{"formula": "Ba2ScO3Cl", "sg": "P4/nmm", "xc": "sX-LDA", "computed bandgap energy [eV]": 4.71}
{"formula": "Ti₄TaMo₃Al₂", "sg": "P4mm", "xc": "DFT-HSE06", "computed bandgap energy [eV]": 0.00}
{"formula": "Y₂HfN₃", "sg": "C2/m", "xc": "r2SCAN+SOC", "computed bandgap energy [eV]": 0.00}
{"formula": "Tl₂PbCl₆", "sg": "P3̄m1", "xc": "HISS+SOC", "computed bandgap energy [eV]": 3.18}